First-principles data

Fe6Co2MnNi (P4mm), P4mm order with 14% unlike pairs / MEAM (force field) / total energy minus that of the P4mm configuration in which 0% of pairs are unlike: 2.348 meV per atom